Calculated properties

At the r²SCAN level, orthorhombic In3La2Li (space group Fmmm) shows a cell volume per atom of 28.0 Å^3/atom.